DFT results

amorphous InGaZnO4, O atom (bonded to 1 In, 1 Ga and 2 Zn; 2.97 Å from the defect) at an O vacancy holding one H (charge +1; as H on metal; the missing O was bonded to 1 In and 2 Zn; nearest metals Zn at 2.0 Å, In at 2.1 Å, Zn at 2.3 Å, Ga at 2.8 Å and Ga at 3.0 Å) | HSE06 on r2SCAN geometries (remark: such values missed their lab check; a learned potential made the glass) | C_Q(¹⁷O) 3.68 MHz